First-principles data

Crystal & Symmetry & System & Method & Remark & Result \\
\hline
Si(001)/SiO$_{2}$ interface, model 3 & - & Si dangling bond (backed by three Si, a model of the Pb1 centre) near the interface, 1.0 Å into the Si from interface 1, total charge +1, reaction: Si-H → bare Si + H in a nearby bond & HSE06 + transition-state theory with a kT/h prefactor & one path at one site in one model; this method missed its lab check & log10 of the zero-point-corrected reverse rate per second (at 125 °C) 7.1; log10 of the zero-point-corrected reverse rate per second (at 400 °C) 9.7 \\
a-HfO$_{2}$/a-InGaZnO$_{4}$ interface with a nearby oxygen vacancy & - & 1.0 Å into the amorphous InGaZnO4 from interface 1, total charge 0, reaction: the O vacancy + H2 → 2 H on its cations & r²SCAN+rVV10 & one path at one site in one model; an end point may not be fully relaxed; not checked against measurements & forward barrier 0.95 eV; reverse barrier 0.51 eV; reaction energy (final less initial state) 0.43 eV \\
gaseous Ru(allyl)⁺ & - & triplet, cation of: (allyl)ruthenium & B2GP-PLYP-D3(BJ)//ωB97X-D3(BJ) & the singlet is spin-contaminated, so the true gap is probably about twice this & electronic energy of the singlet relative to the triplet 0.36 eV \\
gas-phase reaction SnMe3(CH2SiMe3) → SnMe3 + CH2SiMe3 & - & - & PBE0-D3(BJ) & - & bond dissociation enthalpy at 298 K 287.5 kJ/mol; reaction entropy at 298 K and 1 bar 198 J/(mol K) \\
a-In-Ga-O (cation ratio In:Ga = 1:1) & - & O atom (neighbours In at 2.12 Å (which has 5 O), In at 2.17 Å (6 O), In at 2.20 Å (6 O), In at 2.30 Å (6 O)), no defects, quench #3, broadening = 1 eV, energy calibrated to expt. ZnO peak & LAK with a full core hole on r²SCAN geometries & not checked against measurements; a learned potential made the glass & peak cross-section of the O K-edge absorption (1st of 3 peaks) 1.18 Mb; peak cross-section of the O K-edge absorption (2nd of 3 peaks) 0.83 Mb; peak cross-section of the O K-edge absorption (3rd of 3 peaks) 0.68 Mb \\
otherwise Cl-passivated Si(001)-(2 × 1) surface & - & reaction PCl3(g) → PCl2* + Cl* (dissociative adsorption) at the two atoms of one dimer (bare Si and bare Si), simulation cell of area 2.36 nm² & HSE06-D3(BJ)//r²SCAN+rVV10 with a ωB97M-V cluster correction & r2SCAN+rVV10 missed its lab check on barriers & activation barrier (from the adsorbed state) 0.27 eV; transition-state energy (relative to the separated reactants) -0.60 eV; reverse barrier 2.30 eV; overall barrier (largest rise from any state to a later one) 0.27 eV \\
vacancy-compensated Ba-doped ZrO$_{2}$ (monoclinic, P21/c) with 3.12% Ba on cation sites and 1.56% vacancies on O sites & - & in-plane cell vectors of the polar phase's (001) plane scaled by -1% biaxial strain, own orientation of lowest energy, one special quasi-random Zr$_{31}$BaO$_{63}$ cell & PBEsol & not checked against measurements & energy relative to the polar Pca21 film -29.0 meV per formula unit \\
a 6-atom W cluster on monolayer MoSe2 & - & lowest heaped or upright form & r²SCAN+rVV10 & - & shortest W-W distance within the cluster 2.40 Å; shortest distance to a surface Se atom 2.45 Å; net Bader charge on the cluster 1.36 e; net Hirshfeld spin moment on the cluster 0.0 μB; adhesion energy against the free cluster frozen in this shape (positive if bound) 5.43 eV \\
α-alumina & - & nitrogen incorporated on the oxygen sublattice (NO), charge state -1, free-carrier scattering neglected, defect concentration 1 × 10²⁰ cm⁻³ & r²SCAN + T-matrix and Boltzmann transport & this method missed its lab check on dopants that give free carriers; the defect's scattering is probably a little low & mean phonon-defect scattering rate (2 THz) 0.022 ns⁻¹; mean phonon-defect scattering rate (3 THz) 0.13 ns⁻¹; mean phonon-defect scattering rate (4 THz) 0.50 ns⁻¹; mean phonon-defect scattering rate (6 THz) 5.4 ns⁻¹; mean phonon-defect scattering rate (8 THz) 25 ns⁻¹; mean phonon-defect scattering rate (12 THz) 72 ns⁻¹ \\
the gas-phase ion-pair formation e⁻ + NbI5 → NbI4⁺ + I⁻ + e⁻ & - & - & r²SCAN-D4//ωB97X-D3(BJ) & not checked against measurements & thermochemical threshold energy at 0 K 5.45 eV \\
Ta (tantalum) & Im-3m, #229 & free-standing 0.7 nm thick (110) film, 3-monolayer film, J ∥ [1-1-1], 300 K & PBEsol on rescaled r²SCAN geometries & not checked against measurements & ballistic conductance per width 13.1 G₀/nm; ballistic conductance per cross-sectional area 1.46 ×10¹⁵ S/m²; ratio to the bulk's ballistic conductance per area 0.809; ratio to the bulk's conductivity (at the same constant relaxation time) 0.716 \\
gas-phase dissociative ionization e⁻ + SbH2(OMe) → SbH(OMe)⁺ + H + 2 e⁻ & - & - & r²SCAN-D4//ωB97X-D3(BJ) & not checked against measurements & thermochemical threshold energy at 0 K 10.43 eV \\
gas-phase ligand-transfer reaction leading from NbCl$_{5}$ + Al(N(CH$_{3}$)$_{2}$)3 to Nb(N(CH$_{3}$)$_{2}$)Cl$_{4}$ + Al(N(CH$_{3}$)$_{2}$)2Cl & - & - & ωB97M-V on a saddle from the learned potential OrbMol-v2 & not checked against measurements; DFT didn't confirm this saddle & transition-state electronic energy relative to the separated reactants (singlet path, step 2 of 2) -98.3 kJ/mol \\
m-HfO$_{2}$ (P21/c) & - & epitaxially strained to the (001) plane of the polar phase at +2% biaxial strain, in its own lowest-energy orientation & PBEsol & not checked against measurements & energy relative to the polar Pca21 film -92.9 meV per formula unit \\
Ru (0001), bare & - & reaction Hf(MeCp)2Me(OMe) → C14H19HfO* + H* (by C-H scission; Hf(MeCp)2Me(OMe) = methoxo(methyl)bis(methylcyclopentadienyl)hafnium) at a full inhibitor layer of (dimethylamino)trimethylsilane (bound by SiMe3(NMe2) → SiC5H14N* + ½ H2; 1.9 per nm²), less one molecule per cell,, supercell area of 1.57 nm² & r²SCAN+rVV10 & an unconfirmed saddle; other bonds change too; the inhibitors move aside, over an unknown barrier & reacting C-H distance at the transition state 1.44 Å; reacting H-Ru distance at the transition state 1.66 Å; reacting C-Ru distance at the transition state 2.08 Å \\
amorphous SiO$_{2}$ with 4.1 OH/nm² & - & reaction O-H* + Ru(EtCp)(NC4H4) → O-Ru(EtCp)* + pyrrole (Ru(EtCp)(NC4H4) = (ethylcyclopentadienyl)(pyrrolyl)ruthenium), supercell area of 1.45 nm² & r²SCAN+rVV10 & not checked against measurements; one patch of a glass that a learned potential made; the slab has a lower form & reaction energy (from the separated reactants to the adsorbed products) -0.73 eV; reaction energy (from the separated reactants to the separated products) 0.75 eV; reaction energy (from the separated reactants to the separated products, with the surface annealed) 0.55 eV; desorption energy of the gaseous product 1.48 eV \\
ZnInGaO$_{4}$ (indium gallium zinc oxide) & R3m, #160 & zirconium incorporated on the indium sublattice (ZrIn) & r²SCAN with HSE06 band edges & a further charge may be stable; this method missed its lab check & highest stable charge 1 e; lowest stable charge 0.00 e \\
wurtzite gallium nitride & - & zinc incorporated on the gallium sublattice (ZnGa), in the q = -1 charge state & HSE06 & - & distance from Zn to N (the 3 nearest N) 2.02 Å; stretching force constant between Zn and N (the 3 nearest N) 5.4 eV/Å²; distance from Zn to N (the 4th nearest N) 2.03 Å; stretching force constant between Zn and N (the 4th nearest N) 4.9 eV/Å² \\
amorphous phase of In-Ga-Zn-O with 3:1:1 cation stoichiometry & - & O atom (bonded to 4 In; 2.91 Å from the defect) at an O vacancy holding one H (charge +1; as H on metal; the missing O was bonded to 1 In and 3 Zn; nearest metals Zn at 2.0 Å, Zn at 2.1 Å, Zn at 2.4 Å, In at 2.5 Å and In at 3.0 Å) & r2SCAN & such values missed their lab check; a learned potential made the glass & quadrupole coupling C_Q of ¹⁷O 3.26 MHz; field-gradient asymmetry η 0.86 \\
antipolar orthorhombic (Pbca) Hf$_{0.5}$Zr$_{0.5}$O$_{2}$ doped with 6.25 cat.% Sc, charge-compensated by oxygen vacancies on 1.56% of the O sites & - & in-plane cell vectors of the polar phase's (001) plane scaled by +2% biaxial strain, own orientation of lowest energy, one special quasi-random Hf$_{15}$Zr$_{15}$Sc$_{2}$O$_{63}$ cell & r²SCAN+rVV10 & - & mean Bader charge of Sc 2.12 e; mean Bader charge of Hf 2.73 e; mean Bader charge of Zr 2.69 e; mean Bader charge of O -1.36 e \\
bare cubic TaN(100), distorted & - & reaction MoO2Cl2 → MoO2Cl* + Cl*, 1.54 nm² cell, gas at 10 Pa & transition-state theory on r²SCAN+rVV10 & this method missed its lab check on sticking probabilities; a higher saddle may lie on the way; a structure isn't fully relaxed; the ideal slab's distortion is peculiar to this cell; the saddle may be that of another motion & Arrhenius activation energy of the reaction from the adsorbed state (250 °C) 0.83 eV; log10 of the prefactor of the reaction from the adsorbed state in s⁻¹ (250 °C) 12.7; log10 of the rate constant of the reaction from the adsorbed state in s⁻¹ (250 °C) 4.7; log10 of the forward rate per site in s⁻¹, ignoring the reverse reaction (250 °C) 4.1 \\
bare (110)-oriented molybdenum surface & - & F atom (in F5W; bonded to W, and to Mo of the surface; one of 4 alike) of the adsorbed product of the step WF6 → WF5* + F*, at a coverage of 0.89/nm² & r²SCAN ΔSCF on r²SCAN+rVV10 geometries & its lab check passed, but had no case like this; the product may have lower forms & core-level F 1s binding energy (from the Fermi level, calibrated to one measured line) 684.67 eV \\
gaseous Mg(NEt2)(OH)⁺ & - & doublet, cation of: (diethylamido)(hydroxo)magnesium & ωB97X-D3(BJ) & - & Hirshfeld charge on the Mg atom 0.78 e; Hirshfeld charge on the diethylamido ligand 0.56 e; Hirshfeld charge on the hydroxo ligand -0.35 e; Hirshfeld spin population on the Mg atom 0.03; Hirshfeld spin population on the diethylamido ligand 0.96; Hirshfeld spin population on the hydroxo ligand 0.00 \\
one Br atom on free-standing monolayer h-BN with a single B vacancy & - & where it lands & r²SCAN+rVV10 & - & harmonic wavenumber of the guest with the sheet held still (highest mode) 256 cm-1; harmonic wavenumber of the guest with the sheet held still (2nd highest mode) 106 cm-1 \\
gas-phase reaction SiMe3(OEt) + NH3 → SiMe2(NH2)(OEt) + CH4 & - & - & ωB97M-V//PBE0-D3(BJ) & not checked against measurements; the barrier from the reactants' complex may be much higher & activation enthalpy at 298 K (one step, from separated reactants) 195.7 kJ/mol; Gibbs energy of activation at 298 K and 1 bar (one step, from separated reactants) 241 kJ/mol; Gibbs energy of activation at 500 K and 1 bar (one step, from separated reactants) 272 kJ/mol; Gibbs energy of activation at 700 K and 1 bar (one step, from separated reactants) 302 kJ/mol \\
amorphous Si3N4 with 4.3 NH2 and 4.3 NH per nm², carrying the product of Ru(dmbd)(CO)3 → Ru(dmbd)(CO)2* + CO & - & reaction Ru(dmbd)(CO)2* + H2 → Ru(dmbd)(CO)(H2)* + CO (with the co-reactant's H-H bond parted), surface cell area 1.16 nm², p = 10 Pa & transition-state theory on rev-vdW-DF2//r²SCAN+rVV10 & not checked against measurements; its edge-sharing tetrahedra may be unusually reactive; one patch of a glass that a learned potential made; the ligand could probably leave far faster unaided; the slab has a lower form; with estimated vibrations & log10 of the net rate per site in s⁻¹, ignoring competing reactions (150 °C) -22.2; log10 of the net rate per site in s⁻¹, ignoring competing reactions (250 °C) -17.5; log10 of the net rate per site in s⁻¹, ignoring competing reactions (350 °C) -14.3; log10 of the net rate per site in s⁻¹, ignoring competing reactions (450 °C) -11.9 \\
Al-site Ru at the [1-10] symmetric tilt Σ3 (112) grain boundary in CsCl-type RuAl & - & a single antisite in a boundary cell of area 0.87 nm² & RPBE & not checked against measurements & segregation energy from a substitutional site in bulk RuAl (negative if bound) (most stable site) -1.08 eV \\
second transition state in the aqueous cleavage of the Si-Si bond of SiF3-SiH3 (a cluster model of silicon) by water & - & 3 further explicit waters, in pure water, associative path; at this point: Si-Si breaks and 3 H transfers & ωB97M-V/SMD//B3LYP-D4 & - & Si-Si Wiberg bond order (bond to the leaving group) 0.19; intrinsic atomic orbital charge on the central Si 2.05 e; intrinsic atomic orbital charge on the leaving Si -0.26 e \\
In$_{2}$PdLi & Fm-3m, #225 & - & r²SCAN + SOC & not checked against measurements & ballistic conductance per area (across the (001) plane) 0.594 ×10¹⁵ S/m²; ballistic conductance per area (across the (110) plane) 0.604 ×10¹⁵ S/m²; ballistic conductance per area (across the (111) plane) 0.630 ×10¹⁵ S/m²; ballistic conductance per area (mean over all planes) 0.610 ×10¹⁵ S/m² \\
clean (101) facet of anatase-phase TiO$_{2}$ & - & ordered monolayer of the phosphonic acid C12H27O3P (R-PO(OH)2 → RPO3H* + H*, R = dodecyl, H* on a surface anion), molecular coverage 3.45 nm⁻², 2 per periodic cell & rev-vdW-DF2 & this kind of calculation missed its lab check; such tilts were far too large & mean tilt of the tails from the surface normal 53 degrees \\
hydroxylated wz-ZnO(0001) (5.6 μ-OH nm⁻²) & - & surface Zn atom (bonded to 3 O, and to Cl of the adsorbate; 1.3 Å below the adsorbate-free surface's top heavy atom) beside reacted SiMe3Cl (split into C3H9Si (on O) and Cl (on Zn)), at a coverage of 0.92/nm² & r²SCAN+rVV10 & the slab has an unscreened polarization field; other products may be lower & shortest bond length Zn-O 1.94 Å; longest bond length Zn-O 1.95 Å; bond length Zn-Cl (to the adsorbate) 2.40 Å \\
amorphous phase of In-Ga-Zn-O with 2:3:1 cation stoichiometry & - & O atom (bonded to 1 In, 1 Ga and 1 Zn; 3.35 Å from the defect) at an O vacancy holding two H (charge 0; as two H on metals; the missing O was bonded to 1 In and 2 Ga; nearest metals Ga at 1.8 Å, In at 2.1 Å, Ga at 2.5 Å, Zn at 3.3 Å and Ga at 3.4 Å) & HSE06 on r²SCAN geometries & such values missed their lab check; a learned potential made the glass & quadrupole coupling C_Q of ¹⁷O 5.54 MHz \\